DFT results

Ag₂Se (silver(I) selenide) in R3̄ | DFT-HSE06 | calculated min. direct gap: 2.71 eV [experiment: Ag2Se (P212121): band gap = 0.08 eV (293 K)]
AlCuGeS₄ in I4̄ | DFT-HSE06 | calculated min. direct gap: 3.17 eV